DFT results

formula, symmetry, method, magnetization M [μB/atom]
MnNi5, Cmmm, DFT (PBEsol), 1.0